With r²SCAN, we obtain for As substituting for Ge in SrCo3Ge2 (space group P6/mmm) (1 in 12) a unit-cell parameter a of 5.480 Å, a unit cell dimension c of 3.519 Å, an avg. dopant–NN distance (6 neighbors) of 2.341 Å and a ΔV_atom/V_atom of -0.031 %. With HSE, we obtain for an atomically thin sheet of arsenious oxide (As2O3) a unit-cell parameter a of 4.656 Å, a b lattice parameter of 8.302 Å and a thickness between the outermost atoms of 2.093 Å. Calculations on Na substituting for Ta in θ-TaN (space group P-6m2) (1 in 18) with r²SCAN yield a unit-cell parameter a of 2.947 Å, a unit cell dimension c of 2.866 Å, an avg. dopant–NN distance (6 neighbors) of 2.319 Å and a ΔV_atom/V_atom of 0.112 %. Calculations on Mg14MnBi (space group P-6m2) with r²SCAN yield a unit-cell parameter a of 6.368 Å and a unit cell dimension c of 10.21 Å. With r²SCAN, we obtain for Ta2Ru5Co (space group P4/mmm) a unit-cell parameter a of 3.842 Å and a unit cell dimension c of 7.630 Å. With HSE, we obtain for Pd on the Ga site in alpha-gallium sesquioxide (space group R-3c) (substituted fraction x = 1/16) a unit-cell parameter a of 5.010 Å, a unit cell dimension c of 13.49 Å, an avg. dopant–NN distance (6 neighbors) of 2.072 Å and a ΔV_atom/V_atom of 1.198 %. With GGA-PBEsol, we obtain for Se substituting for S (site 2 of 2) in GdPS (space group Pnma) (1 in 16) a unit-cell parameter a of 5.359 Å, a b lattice parameter of 5.316 Å, a unit cell dimension c of 16.59 Å, an avg. dopant–NN distance (5 neighbors) of 2.844 Å and a ΔV_atom/V_atom of 0.522 %. With r²SCAN, we obtain for Cu substituting for Au in Mg2RhAu (space group P4/mmm) (1 in 8) a unit-cell parameter a of 3.228 Å, a unit cell dimension c of 6.065 Å, an avg. dopant–NN distance (14 neighbors) of 2.931 Å and a ΔV_atom/V_atom of -0.763 %. Calculations on MgZnBi (space group C2/m) with rVV10 yield a unit-cell parameter a of 8.250 Å, a b lattice parameter of 4.950 Å, a unit cell dimension c of 7.415 Å, a mass density of 6.554 g/cc, a mean nearest-neighbour distance of 2.757 Å and a β angle of the conventional unit cell of 91.74 degrees. With r²SCAN, we obtain for S on the Bi site in SrZnBiF (space group P4/nmm) (substituted fraction x = 1/8) a unit-cell parameter a of 4.388 Å, a unit cell dimension c of 9.279 Å, an avg. dopant–NN distance (4 neighbors) of 2.564 Å and a ΔV_atom/V_atom of -1.932 %. With HSE, we obtain for LiF2H (space group R-3m) a unit-cell parameter a of 2.988 Å, a unit cell dimension c of 13.12 Å, a mass density of 2.256 g/cc, a mean nearest-neighbour distance of 1.355 Å and a shortest interatomic distance of 1.132 Å. Measurements on it find a = 3.003, c = 13.186 Å (CsCl2I type) and a density of 2.22 g/cm³. With HSE, we obtain for Co substituting for Mg in Mg3N2 (space group Ia-3) (1 in 24) a unit-cell parameter a of 9.904 Å, an avg. dopant–NN distance (4 neighbors) of 2.121 Å and a ΔV_atom/V_atom of -0.452 %.